Relaxed structures from a DFT study of interstitial H near the interface of Si3N4 on Si(111)

They can include metastable forms and reference structures, such as a clean host or a free molecule. Learned potentials proposed many of the starting structures, and made any amorphous part.

A periodic cell (H26N83Si172, charge +1), relaxed in r2SCAN:
281
Lattice="11.5491 0 0 0 13.3358 0 -0.9832 0.6514 26.3475" pbc="T T T"
Si 1.619 3.385 0.509
Si 7.423 6.541 0.468
Si 11.153 6.743 0.644
Si 3.615 6.941 0.57
Si 11.226 0.316 0.739
Si 5.278 3.617 0.706
Si 1.8 10.205 0.662
Si 5.682 10.223 0.716
Si 3.497 0.2 0.78
Si 9.308 10.262 0.936
Si 9.339 3.374 1.035
Si 7.494 0.199 1.148
Si 1.663 5.691 1.226
Si 11.32 9.065 1.314
Si 7.469 8.875 1.401
Si 5.439 5.775 1.537
Si 3.687 9.111 1.465
Si 1.578 12.412 1.506
Si 3.496 2.396 1.587
Si 7.248 2.486 1.63
Si 9.294 5.665 1.616
Si 5.47 12.421 1.554
Si 11.331 2.414 1.736
Si 9.432 12.44 1.817
Si 1.674 5.698 3.705
Si 7.445 8.995 3.805
Si 11.323 9.031 3.759
Si 3.637 9.065 3.825
Si 3.559 2.399 3.931
Si 5.511 5.76 3.901
Si 1.633 12.406 3.877
Si 5.485 12.421 3.896
Si 7.38 2.427 3.965
Si 11.305 2.388 4.044
Si 9.345 5.72 3.957
Si 9.422 12.402 4.096
Si 1.696 7.918 4.553
Si 9.39 7.96 4.635
Si 3.572 11.282 4.622
Si 7.418 11.26 4.614
Si 5.481 1.293 4.728
Si 3.572 4.627 4.654
Si 7.409 4.633 4.732
Si 11.312 4.635 4.669
Si 5.522 7.966 4.688
Si 11.331 11.231 4.707
Si 1.671 1.266 4.761
Si 9.326 1.315 4.764
Si 1.692 7.918 6.946
Si -0.259 4.616 7.034
Si 3.587 4.61 7.038
Si 9.376 7.949 6.999
Si 5.513 7.965 7.04
Si -0.235 11.28 7.043
Si 3.591 11.283 6.965
Si 7.41 11.285 6.987
Si 1.677 1.279 7.105
Si 5.509 1.295 7.075
Si 9.334 1.291 7.111
Si 7.438 4.626 7.073
Si 1.689 10.152 7.729
Si 9.349 10.183 7.722
Si -0.238 6.835 7.769
Si 3.602 6.818 7.812
Si 7.432 6.851 7.804
Si 5.495 10.194 7.81
Si 3.607 13.475 7.813
Si 1.652 3.518 7.86
Si 5.527 3.518 7.875
Si 9.354 3.506 7.877
Si -0.266 13.522 7.855
Si 7.402 13.495 7.879
Si 9.348 10.182 10.044
Si -0.234 6.822 10.115
Si 1.688 10.184 10.05
Si 3.629 13.466 10.144
Si 1.643 3.524 10.234
Si 3.625 6.791 10.179
Si 7.414 6.836 10.151
Si 5.494 10.194 10.172
Si -0.259 13.555 10.223
Si 5.566 3.515 10.259
Si 9.343 3.483 10.252
Si 7.397 13.488 10.272
Si -0.254 9.081 10.72
Si 3.607 2.363 10.836
Si 3.557 9.029 10.843
Si 7.442 9.071 10.847
Si 9.353 5.744 10.877
Si 1.689 12.398 10.883
Si 9.368 12.369 10.889
Si 1.681 5.76 11.015
Si -0.282 2.447 11.123
Si 5.546 5.728 11.115
Si 5.471 12.365 11.125
Si 7.442 2.353 11.173
Si -0.278 9.084 13.006
Si 3.6 2.354 13.13
Si 9.353 5.812 13.194
Si 3.476 9.052 13.155
Si 7.396 9.087 13.165
Si 9.379 12.347 13.21
Si 1.669 12.456 13.217
Si 1.776 5.811 13.402
Si 7.466 2.313 13.648
Si -0.299 2.578 13.553
Si 5.59 5.739 13.557
Si 5.401 12.321 13.564
Si 9.362 8.053 13.879
Si -0.2 11.256 13.888
Si 1.658 1.369 14.029
Si 5.432 8.094 14.004
Si 7.45 11.25 14.032
Si 3.639 4.482 14.087
Si 1.53 8.067 14.077
Si -0.252 5.04 14.198
Si 3.386 11.129 14.176
Si 9.534 1.073 14.288
Si 5.31 1.217 14.337
Si 7.628 4.666 14.338
H 7.636 11.042 15.502
N 9.679 8.231 15.598
N 5.384 8.697 15.628
N 0.15 11.226 15.629
N 1.94 1.458 15.741
N 3.525 3.879 15.691
H 7.087 2.156 15.787
N -0.544 5.879 15.816
N 1.039 8.435 15.803
N 2.999 10.462 15.819
N 9.851 13.592 15.849
N 8.079 4.828 16.038
H 9.37 9.126 15.97
N 4.767 1.233 16.071
H 6.137 8.353 16.221
Si 3.33 2.243 16.313
Si -0.422 7.621 16.311
Si 1.33 10.112 16.324
H 1.53 0.773 16.38
H -0.318 3.172 16.628
Si 9.712 5.019 16.623
Si 4.3 9.575 16.625
Si -0.581 12.406 16.652
N 7.147 2.26 16.8
N 10.259 3.39 16.815
Si 8.764 13.363 17.182
Si 7.093 3.952 17.257
Si 4.018 4.398 17.275
N 7.042 13.018 17.262
Si 5.94 1.157 17.368
N 5.621 4.628 17.518
H 3.22 7.636 17.506
H 8.177 7.849 17.53
H 3.517 12.439 17.578
H 1.983 5.431 17.669
N 5.219 10.574 17.675
N 9.671 11.911 17.652
N 0.648 13.06 17.733
N 3.654 8.511 17.793
N 3.248 2.875 17.895
N 2.924 5.531 18.034
N 0.999 10.404 18.029
Si 6.612 11.509 18.028
N 10.84 8.159 18.05
H 0.315 0.567 18.196
N 9.586 5.805 18.156
Si 9.634 2.722 18.251
N 9.386 1.048 18.415
Si 9.276 7.431 18.39
N 7.851 10.364 18.522
N 3.222 12.169 18.512
N 8.166 3.615 18.634
Si 1.556 11.944 18.71
H 10.184 5.409 18.873
N 5.134 1.436 19.017
Si 0.089 9.342 19.038
H 0.173 3.504 19.102
Si 9.244 11.221 19.122
Si 4.454 11.158 19.17
Si 4.437 8.378 19.296
N -0.595 2.911 19.388
N 6.13 8.12 19.368
H 7.343 1.089 19.549
Si 3.759 2.552 19.451
N 5.89 12.066 19.482
Si 3.078 5.573 19.74
Si 7.346 9.262 19.673
Si 8.705 0.674 19.928
H 1.652 1.677 19.928
N 8.479 7.782 19.987
N 10.345 10.17 20.004
N 3.711 7.12 20.147
Si 7.783 4.177 20.164
Si 5.585 13.584 20.166
N 4.058 4.157 20.276
N 6.605 5.418 20.293
N 4.128 9.814 20.263
N 8.6 12.337 20.299
N 1.178 8.999 20.364
N 1.51 11.973 20.448
N 2.439 1.973 20.499
N 1.521 6.106 20.529
Si 6.835 7.018 20.458
Si 2.204 7.685 20.823
H 9.09 7.883 20.803
N 9.274 4.511 20.939
Si 10.383 3.164 20.954
N 9.19 1.821 21.147
N 6.769 3.234 21.229
Si 5.502 4.411 21.218
N 7.209 9.948 21.212
N 4.373 12.967 21.27
Si 1.362 10.494 21.369
N 6.588 0.641 21.566
Si 2.774 12.51 21.625
Si 7.729 11.576 21.699
N 0.31 3.912 21.782
Si 10.205 10.151 21.771
Si 0.658 5.566 21.885
Si 7.621 1.959 21.96
Si 3.773 9.645 22.03
N 6.549 7.367 22.137
Si 2.081 1.948 22.21
N 2.742 10.929 22.342
N 2.739 8.246 22.374
Si 9.418 5.025 22.523
N 10.692 6.218 22.487
Si 6.61 8.989 22.541
N 0.142 10.457 22.515
N 9.113 11.206 22.599
Si 5.492 13.143 22.573
N 9.584 8.728 22.753
N 2.429 13.67 22.783
N 5.184 4.999 22.867
N 6.524 11.891 23.01
N 5.081 9.545 23.068
N 0.603 1.922 23.195
N 3.335 2.698 23.25
H 2.553 5.431 23.167
N 8.04 5.49 23.329
N 1.647 5.879 23.296
Si 6.45 6.13 23.368
Si 0.103 3.523 23.491
N 9.959 3.661 23.47
Si 10.514 7.53 23.541
N 7.823 1.907 23.66
Si 1.982 7.542 23.764
Si 8.898 9.97 23.791
Si 3.306 1.079 24.036
Si 4.397 3.86 23.999
N 4.971 13.915 24.015
N 0.427 8.223 24.1
N 7.292 9.545 24.085
Si 5.937 10.659 24.073
Si 0.197 9.971 24.171
Si 6.366 1.534 24.557
Si 9.129 2.65 24.594
Si 0.595 1.71 24.905
N 5.603 2.989 24.87
N 10.175 10.165 24.902
Si 8.277 5.613 25.016
H 3.887 8.011 24.965
H 2.039 11.198 24.969
N 9.807 6.724 25.147
N 0.645 3.495 25.172
H 6.274 3.659 25.24
H 10.545 6.004 25.203
N 6.752 6.484 25.154
N 2.956 7.658 25.17
H 4.941 12.263 25.216
H 3.397 5.595 25.316
N 1.14 10.84 25.269
N 2.17 0.999 25.391
N 10.357 1.469 25.357
N 3.884 4.708 25.389
H 10.139 11.069 25.357
N 5.049 11.259 25.377
N 8.51 3.999 25.625
H 7.68 13.341 25.607
H 8.155 11.291 25.84
N 7.087 0.785 25.864

A periodic cell (H26N83Si172, charge +1), relaxed in r2SCAN:
281
Lattice="11.5491 0 0 0 13.3358 0 -0.9832 0.6514 26.3475" pbc="T T T"
Si 11.158 6.334 0.394
Si 7.436 6.514 0.411
Si 1.623 3.368 0.481
Si 3.639 6.956 0.536
Si 1.861 10.276 0.636
Si 11.221 0.333 0.732
Si 5.268 3.631 0.683
Si 5.7 10.222 0.705
Si 3.509 0.213 0.766
H 11.173 7.935 0.798
Si 9.265 10.355 0.928
Si 9.316 3.346 0.995
Si 7.463 0.222 1.144
Si 1.725 5.661 1.183
Si 7.492 8.867 1.379
Si 5.454 5.79 1.515
Si 3.702 9.118 1.453
Si 11.351 9.407 1.455
Si 1.584 12.46 1.515
Si 3.501 2.401 1.578
Si 7.223 2.498 1.614
Si 9.278 5.62 1.594
Si 5.463 12.415 1.552
Si 11.324 2.431 1.72
Si 9.411 12.51 1.832
Si 1.673 5.717 3.674
Si 7.452 9.018 3.785
Si 3.648 9.087 3.814
Si 11.336 9.095 3.831
Si 3.562 2.419 3.921
Si 7.381 2.453 3.95
Si 9.365 5.741 3.932
Si 5.52 5.78 3.881
Si 1.645 12.433 3.885
Si 5.488 12.442 3.892
Si 11.306 2.405 4.028
Si 9.417 12.433 4.106
Si 1.713 7.935 4.543
Si 3.576 4.651 4.634
Si 9.389 7.981 4.625
Si 3.58 11.3 4.622
Si 7.418 11.279 4.612
Si 5.485 1.317 4.723
Si 7.421 4.66 4.716
Si 11.322 4.651 4.657
Si 5.532 7.983 4.674
Si 11.336 11.294 4.743
Si 1.674 1.294 4.758
Si 9.325 1.346 4.764
Si 1.697 7.931 6.939
Si -0.254 4.632 7.023
Si 3.591 4.627 7.023
Si 5.519 7.981 7.029
Si 9.38 7.964 6.991
Si 3.594 11.298 6.965
Si 7.411 11.301 6.986
Si 1.68 1.298 7.102
Si 5.511 1.311 7.069
Si 9.335 1.312 7.11
Si 7.443 4.644 7.06
Si -0.233 11.311 7.071
Si 1.693 10.166 7.727
Si 9.349 10.197 7.722
Si -0.234 6.848 7.761
Si 3.608 6.833 7.805
Si 7.436 6.866 7.798
Si 5.498 10.206 7.807
Si 3.609 13.491 7.808
Si -0.265 0.216 7.866
Si 1.656 3.537 7.854
Si 5.531 3.535 7.864
Si 9.357 3.526 7.872
Si 7.404 13.511 7.876
Si 1.69 10.189 10.049
Si 9.348 10.19 10.043
Si -0.233 6.83 10.109
Si 7.415 6.844 10.146
Si 3.629 13.474 10.14
Si 1.644 3.533 10.23
Si 9.343 3.493 10.248
Si 3.627 6.799 10.174
Si 5.495 10.201 10.17
Si -0.259 13.569 10.231
Si 5.566 3.524 10.251
Si 7.397 13.496 10.269
Si -0.254 9.087 10.716
Si 3.607 2.371 10.83
Si 3.558 9.035 10.842
Si 7.442 9.076 10.846
Si 9.354 5.752 10.873
Si 1.689 12.405 10.88
Si 9.368 12.377 10.888
Si 1.683 5.767 11.011
Si -0.283 2.458 11.127
Si 5.547 5.735 11.111
Si 5.47 12.371 11.121
Si 7.442 2.36 11.168
Si -0.281 9.08 13.003
Si 3.597 2.35 13.124
Si 9.35 5.808 13.191
Si 3.472 9.047 13.154
Si 7.393 9.083 13.163
Si 9.377 12.344 13.21
Si 1.667 12.45 13.215
Si 1.772 5.806 13.399
Si 7.463 2.308 13.643
Si -0.304 2.576 13.557
Si 5.588 5.734 13.556
Si 5.397 12.317 13.56
Si 9.359 8.048 13.875
Si -0.204 11.251 13.887
Si 1.654 1.363 14.023
Si 5.428 8.088 14.002
Si 7.447 11.247 14.028
Si 3.635 4.476 14.083
Si 1.524 8.06 14.075
Si -0.256 5.033 14.197
Si 3.382 11.123 14.178
Si 9.53 1.065 14.295
Si 5.306 1.211 14.332
Si 7.628 4.657 14.336
H 7.636 11.039 15.496
N 9.675 8.22 15.593
N 5.378 8.687 15.627
N 0.144 11.215 15.627
N 1.935 1.444 15.733
N 3.518 3.866 15.683
H 7.085 2.129 15.781
N -0.549 5.864 15.814
N 1.032 8.423 15.798
N 2.993 10.45 15.817
N 9.843 13.573 15.851
N 8.082 4.807 16.033
H 9.361 9.11 15.972
N 4.763 1.222 16.063
H 6.13 8.339 16.22
Si 3.325 2.23 16.306
Si -0.429 7.607 16.31
Si 1.322 10.099 16.324
H 1.526 0.757 16.371
H -0.314 3.153 16.637
Si 9.713 4.996 16.626
Si 4.292 9.562 16.626
Si -0.588 12.389 16.659
N 7.146 2.235 16.794
N 10.261 3.368 16.82
Si 7.092 3.928 17.249
Si 8.756 13.341 17.185
Si 4.015 4.382 17.268
N 7.034 12.996 17.259
Si 5.934 1.137 17.364
N 5.62 4.605 17.503
H 3.212 7.62 17.503
H 8.177 7.827 17.528
H 3.506 12.425 17.586
H 1.982 5.417 17.657
N 5.211 10.558 17.676
N 9.665 11.89 17.659
N 0.644 13.045 17.735
N 3.644 8.496 17.79
N 3.241 2.861 17.885
N 2.922 5.518 18.024
N 10.834 8.14 18.045
N 0.986 10.389 18.026
Si 6.605 11.49 18.03
H 0.311 0.552 18.198
N 9.584 5.784 18.157
Si 9.632 2.696 18.254
N 9.376 1.024 18.419
Si 9.272 7.409 18.393
N 7.845 10.346 18.526
N 3.212 12.149 18.518
N 8.162 3.592 18.626
Si 1.545 11.924 18.714
H 10.157 5.377 18.888
N 5.123 1.416 19.008
Si 0.081 9.321 19.038
H 0.162 3.484 19.112
Si 9.241 11.197 19.133
Si 4.448 11.142 19.174
Si 4.428 8.361 19.294
Si 3.749 2.532 19.442
N -0.597 2.875 19.391
N 6.122 8.102 19.36
H 7.332 1.053 19.544
N 5.884 12.05 19.481
Si 3.069 5.556 19.733
Si 7.339 9.239 19.673
Si 8.695 0.648 19.932
H 1.634 1.678 19.912
N 8.47 7.757 19.987
N 10.337 10.136 20.01
N 3.704 7.101 20.144
Si 7.783 4.161 20.155
Si 5.575 13.568 20.163
N 4.049 4.136 20.261
N 6.597 5.398 20.277
N 4.121 9.797 20.263
N 8.598 12.311 20.314
N 1.174 8.98 20.356
N 2.429 1.948 20.487
N 1.514 6.085 20.519
Si 6.821 6.997 20.452
N 1.493 11.948 20.451
Si 2.195 7.665 20.819
H 9.077 7.852 20.808
N 9.279 4.491 20.919
Si 10.377 3.136 20.959
N 9.177 1.797 21.146
N 6.767 3.221 21.219
Si 5.494 4.389 21.201
N 7.201 9.919 21.215
N 4.364 12.939 21.265
Si 1.351 10.467 21.376
N 6.562 0.641 21.563
Si 2.762 12.49 21.62
Si 7.743 11.533 21.711
N 0.32 3.885 21.773
Si 10.203 10.079 21.785
Si 0.653 5.547 21.881
Si 7.608 1.944 21.955
Si 3.762 9.63 22.029
N 6.52 7.344 22.128
Si 2.06 1.933 22.198
N 2.733 10.914 22.344
N 2.722 8.235 22.369
Si 9.417 5.009 22.504
N 10.696 6.188 22.486
Si 6.596 8.961 22.543
N 0.139 10.401 22.527
N 9.117 11.145 22.61
Si 5.486 13.123 22.565
N 5.162 4.974 22.846
N 9.595 8.67 22.771
N 2.413 13.653 22.773
N 6.532 11.879 23.005
H 2.587 5.458 23.093
N 5.071 9.534 23.067
N 0.585 1.899 23.188
N 3.318 2.677 23.238
N 8.02 5.457 23.282
N 1.667 5.861 23.275
N 9.947 3.626 23.436
Si 6.432 6.095 23.35
Si 0.091 3.507 23.481
Si 10.486 7.443 23.621
N 7.806 1.889 23.655
Si 1.966 7.524 23.759
Si 8.899 9.902 23.801
Si 3.296 1.062 24.019
Si 4.374 3.844 23.982
N 4.96 13.895 24.009
N 0.414 8.178 24.149
N 7.279 9.518 24.089
Si 5.94 10.644 24.064
Si 0.175 9.921 24.187
Si 6.348 1.526 24.548
Si 9.111 2.647 24.578
Si 0.585 1.692 24.892
N 5.584 2.981 24.86
H 3.905 7.988 24.92
N 10.16 10.132 24.933
H 1.998 11.226 24.897
Si 8.305 5.63 24.957
N 6.719 6.432 25.124
N 9.683 6.757 25.086
N 2.969 7.662 25.146
N 0.642 3.471 25.158
H 6.265 3.656 25.206
N 1.126 10.845 25.248
H 4.942 12.259 25.198
H 3.349 5.569 25.29
H 10.124 11.071 25.313
N 2.163 0.981 25.382
N 10.344 1.459 25.351
N 3.857 4.695 25.37
N 5.063 11.258 25.372
N 8.492 3.996 25.595
H 7.659 13.344 25.617
H 8.176 11.361 25.825
N 7.064 0.788 25.867

A periodic cell (H26N83Si172, net moment 1 μB), relaxed in r2SCAN:
281
Lattice="11.5491 0 0 0 13.3358 0 -0.9832 0.6514 26.3475" pbc="T T T"
Si 1.607 3.387 0.506
Si 7.41 6.515 0.461
Si 11.141 6.67 0.509
Si 3.61 6.931 0.582
Si 11.222 0.324 0.747
Si 5.271 3.605 0.717
Si 1.784 10.2 0.7
Si 5.688 10.212 0.732
Si 3.497 0.195 0.785
Si 9.337 3.387 1.007
Si 9.321 10.241 1.002
Si 7.488 0.189 1.16
Si 1.649 5.684 1.194
Si 7.468 8.849 1.411
Si 11.333 9 1.43
Si 5.436 5.765 1.54
Si 3.687 9.104 1.466
Si 1.575 12.415 1.512
Si 3.483 2.389 1.585
Si 7.256 2.482 1.616
Si 9.301 5.666 1.6
Si 5.466 12.41 1.561
Si 11.32 2.422 1.73
Si 9.438 12.442 1.823
Si 1.668 5.687 3.679
Si 7.439 8.986 3.811
Si 11.324 9.014 3.832
Si 3.634 9.062 3.828
Si 3.557 2.393 3.927
Si 9.35 5.71 3.94
Si 5.509 5.754 3.901
Si 1.635 12.404 3.882
Si 5.484 12.414 3.901
Si 7.382 2.424 3.953
Si 11.302 2.385 4.038
Si 9.418 12.399 4.102
Si 3.57 4.622 4.639
Si 1.712 7.891 4.559
Si 9.379 7.939 4.642
Si 7.42 11.248 4.609
Si 3.574 11.275 4.62
Si 5.485 1.289 4.715
Si 7.415 4.626 4.717
Si 11.317 4.629 4.658
Si 5.52 7.956 4.686
Si 11.334 11.235 4.709
Si 1.672 1.263 4.752
Si 9.328 1.312 4.757
Si 1.702 7.904 6.949
Si -0.251 4.608 7.023
Si 3.594 4.599 7.024
Si 9.378 7.937 7.003
Si 5.517 7.955 7.038
Si -0.23 11.274 7.045
Si 3.595 11.275 6.962
Si 7.416 11.277 6.983
Si 1.682 1.271 7.096
Si 5.516 1.288 7.063
Si 9.339 1.285 7.104
Si 7.445 4.617 7.06
Si 1.697 10.141 7.72
Si 9.355 10.172 7.716
Si 1.661 3.51 7.849
Si -0.23 6.822 7.762
Si 3.612 6.802 7.808
Si 7.437 6.838 7.798
Si 5.503 10.184 7.802
Si -0.259 13.516 7.846
Si 3.615 13.47 7.8
Si 5.536 3.51 7.861
Si 9.363 3.499 7.865
Si 7.409 13.488 7.867
Si 1.697 10.173 10.042
Si 9.357 10.172 10.037
Si -0.225 6.81 10.108
Si 7.422 6.824 10.146
Si 3.638 13.459 10.133
Si 1.654 3.514 10.224
Si 5.577 3.505 10.246
Si 9.352 3.473 10.242
Si 3.636 6.777 10.175
Si 5.503 10.184 10.164
Si -0.25 13.547 10.215
Si 7.405 13.479 10.261
Si -0.244 9.069 10.71
Si 3.619 2.354 10.828
Si 3.567 9.018 10.833
Si 7.451 9.059 10.839
Si 9.363 5.732 10.87
Si 1.7 12.389 10.872
Si 9.377 12.36 10.878
Si 1.691 5.748 11.008
Si -0.271 2.438 11.114
Si 5.558 5.715 11.11
Si 5.48 12.356 11.114
Si 7.452 2.343 11.163
Si -0.269 9.074 12.997
Si 3.611 2.348 13.124
Si 3.486 9.041 13.146
Si 9.363 5.8 13.189
Si 7.404 9.077 13.157
Si 9.386 12.338 13.199
Si 1.679 12.448 13.207
Si 1.784 5.799 13.397
Si -0.29 2.566 13.545
Si 7.474 2.304 13.639
Si 5.602 5.728 13.554
Si 5.41 12.313 13.554
Si 9.37 8.042 13.87
Si -0.193 11.248 13.876
Si 1.67 1.361 14.022
Si 5.441 8.083 14
Si 7.459 11.241 14.024
Si 3.65 4.475 14.086
Si 1.538 8.056 14.068
Si -0.244 5.029 14.197
Si 3.396 11.12 14.165
Si 9.539 1.064 14.279
Si 5.319 1.209 14.333
Si 7.641 4.654 14.338
H 7.646 11.036 15.496
N 9.684 8.219 15.592
N 5.387 8.687 15.628
N 0.151 11.218 15.621
N 1.95 1.454 15.735
N 3.534 3.876 15.695
H 7.103 2.145 15.791
N -0.535 5.869 15.82
N 1.045 8.427 15.798
N 3.005 10.455 15.813
N 9.853 13.589 15.848
N 8.096 4.809 16.041
H 9.38 9.117 15.959
N 4.775 1.229 16.071
H 6.139 8.341 16.221
Si 3.338 2.239 16.311
Si -0.417 7.611 16.302
Si 1.334 10.105 16.311
H 1.536 0.77 16.373
H -0.299 3.161 16.645
Si 9.726 5.006 16.632
Si 4.303 9.568 16.62
Si -0.582 12.4 16.64
N 7.16 2.245 16.805
N 10.283 3.385 16.849
Si 8.768 13.366 17.183
Si 7.109 3.938 17.262
Si 4.029 4.39 17.279
N 7.047 13.011 17.266
Si 5.944 1.151 17.368
N 5.634 4.611 17.521
H 3.222 7.631 17.505
H 8.185 7.85 17.53
N 9.673 11.907 17.648
H 3.527 12.433 17.566
H 1.996 5.431 17.668
N 5.222 10.567 17.673
N 0.65 13.056 17.718
N 3.655 8.506 17.792
N 3.253 2.868 17.895
N 2.935 5.524 18.042
N 10.845 8.153 18.043
N 1.005 10.401 18.018
Si 6.615 11.501 18.026
H 0.316 0.561 18.185
N 9.587 5.8 18.161
Si 9.653 2.715 18.28
N 9.395 1.04 18.425
Si 9.28 7.424 18.39
N 7.853 10.355 18.523
N 3.228 12.166 18.5
N 8.177 3.603 18.645
Si 1.561 11.944 18.691
H 10.139 5.387 18.905
N 5.137 1.43 19.02
Si 0.095 9.336 19.021
Si 9.246 11.215 19.115
H 0.163 3.511 19.157
Si 4.456 11.155 19.165
Si 4.432 8.373 19.297
N -0.591 2.895 19.433
N 6.125 8.11 19.367
H 7.341 1.07 19.542
Si 3.759 2.546 19.454
N 5.893 12.058 19.482
Si 7.345 9.248 19.669
Si 3.077 5.568 19.75
Si 8.704 0.669 19.933
H 1.631 1.73 19.921
N 8.476 7.773 19.988
N 10.351 10.162 19.988
Si 7.792 4.169 20.175
N 3.705 7.12 20.154
Si 5.592 13.578 20.167
N 4.06 4.152 20.28
N 6.607 5.404 20.292
N 4.122 9.814 20.261
N 8.603 12.326 20.298
N 1.177 9.002 20.356
N 1.511 11.98 20.428
N 2.437 1.963 20.498
N 1.518 6.103 20.54
Si 6.827 7.004 20.462
Si 2.196 7.682 20.83
H 9.084 7.868 20.808
N 9.282 4.517 20.945
Si 10.38 3.155 21.006
N 9.181 1.808 21.157
N 6.773 3.224 21.236
Si 5.506 4.402 21.228
N 7.193 9.938 21.209
Si 1.366 10.504 21.34
N 4.378 12.962 21.268
N 6.596 0.625 21.568
Si 2.771 12.524 21.614
Si 10.217 10.112 21.745
Si 7.72 11.57 21.686
N 0.342 3.907 21.798
Si 0.668 5.566 21.914
Si 7.62 1.95 21.976
Si 3.754 9.652 22.026
N 6.515 7.352 22.133
Si 2.067 1.957 22.213
N 2.728 10.94 22.332
N 2.719 8.262 22.377
Si 9.423 5.035 22.533
N -0.837 6.205 22.53
Si 6.561 8.973 22.523
N 0.142 10.476 22.494
N 9.116 11.171 22.577
Si 5.493 13.139 22.577
N 9.623 8.697 22.727
N 2.424 13.671 22.776
N 5.186 4.987 22.87
N 6.529 11.882 23.011
H 2.599 5.481 23.142
N 5.057 9.556 23.066
N 0.592 1.908 23.197
N 3.329 2.694 23.249
N 8.061 5.534 23.33
N 1.68 5.894 23.301
N 9.948 3.616 23.413
Si 6.452 6.116 23.393
Si 0.095 3.513 23.5
Si 10.486 7.474 23.646
N 7.816 1.899 23.674
Si 8.841 9.898 23.683
Si 1.985 7.548 23.783
Si 3.298 1.077 24.035
Si 4.39 3.854 24.007
N 4.966 13.914 24.01
N 0.424 8.239 24.131
N 7.268 9.512 24.07
Si 0.286 9.968 24.115
Si 5.929 10.654 24.073
Si 6.36 1.53 24.568
Si 9.121 2.675 24.598
N 10.157 10.245 24.828
Si 0.586 1.702 24.91
N 5.606 2.991 24.87
Si 8.346 5.724 25.022
H 3.908 7.981 24.981
H 1.981 11.302 25.008
N 9.676 6.925 25.136
H 10.109 11.216 25.137
N 0.633 3.483 25.169
H 6.282 3.667 25.223
N 6.719 6.466 25.152
N 2.959 7.678 25.18
H 4.978 12.261 25.242
H 3.325 5.542 25.331
N 1.103 10.871 25.275
N 2.164 0.986 25.389
N 10.345 1.463 25.356
N 3.866 4.689 25.396
N 5.06 11.253 25.386
N 8.539 4.051 25.599
H 7.68 13.335 25.616
H 10.086 9.684 25.693
N 7.062 0.759 25.869
H 8.196 11.221 25.887
